{"formula": "Rb2TlCaCl5", "sg": "P4/mmm", "xc": "r²SCAN", "electronic band gap at the r2SCAN level without SOC [eV]": 3.94}
{"formula": "monoclinic Li2PbSiSeS3", "sg": "Cm", "xc": "r²SCAN", "electronic band gap at the r2SCAN level without SOC [eV]": 2.45}
{"formula": "orthorhombic Pb3Y2Sn3S12", "sg": "Pmc21", "xc": "r²SCAN", "electronic band gap at the r2SCAN level without SOC [eV]": 0.99}
{"formula": "triclinic C14H12Cl2O2", "sg": "P-1", "xc": "r²SCAN", "electronic band gap at the r2SCAN level without SOC [eV]": 2.06}
{"formula": "monoclinic Li2PbGeSe4", "sg": "Cm", "xc": "r²SCAN", "electronic band gap at the r2SCAN level without SOC [eV]": 1.92}
{"formula": "tetragonal PtSnO4", "sg": "I41md", "xc": "r²SCAN", "electronic band gap at the r2SCAN level without SOC [eV]": 1.26}
{"formula": "tetragonal BeP2", "sg": "P41212", "xc": "r²SCAN", "electronic band gap at the r2SCAN level without SOC [eV]": 1.54}
{"formula": "orthorhombic TlBa4SbO8", "sg": "Cmmm", "xc": "r²SCAN", "electronic band gap at the r2SCAN level without SOC [eV]": 2.51}
{"formula": "orthorhombic CaSc2O4", "sg": "Pnma", "xc": "r²SCAN", "electronic band gap at the r2SCAN level without SOC [eV]": 4.03}
{"formula": "SrCdPF", "sg": "P4/nmm", "xc": "r²SCAN", "electronic band gap at the r2SCAN level without SOC [eV]": 1.71}
{"formula": "tetragonal Cs4PoO5", "sg": "I4", "xc": "r²SCAN", "electronic band gap at the r2SCAN level without SOC [eV]": 1.64}
{"formula": "TaHTe2", "sg": "R3m", "xc": "r²SCAN", "electronic band gap at the r2SCAN level without SOC [eV]": 1.51}